First-principles data

Calculations on platinum replacing one host atom in the outermost plane of the tungsten (100) surface with RPBE on rescaled rev-vdW-DF2 geometries (remark: the same calculation in rev-vdW-DF2 missed its lab check on pure metals) yield an E_sub (Pt replacing W, solid Pt and W as references) of -1.53 eV and an energy of segregation from the corresponding site 4.6 Å deep to this site (negative if favorable) of -2.31 eV.
With r2SCAN+rVV10, we obtain for MoCl5 adsorbed on a full inhibitor layer of acetylacetone (enol) (bound by Hacac → C5H7O2* + ½ H2; 2.7 per nm²) on Cu(111) (clean surface) (A = 1.48 nm² per cell) (remark: not checked against measurements; the inhibitors move aside, over an unknown barrier) a molecular adsorption energy, E(surface + molecule) − E(surface) − E(molecule) of -4.28 eV.